Calculated properties

1. single-layer α-In<sub>2</sub>Se<sub>3</sub>-structured Al<sub>2</sub>Se<sub>2</sub>Te with atomic planes Se/Al/Se/Al/Te from the bottom up, polar start, lower cation fourfold and upper cation sixfold coordinated, relaxed: r2SCAN+rVV10 (remark: not checked against measurements) geometric thickness (between the outermost planes of atomic centers) 6.34 Å, height of the central anion above the average metal height 0.383 Å, out-of-plane 2D polarisation (positive upwards) -13.98 pC/m, electrostatic potential difference (top vacuum minus bottom vacuum) -1.579 V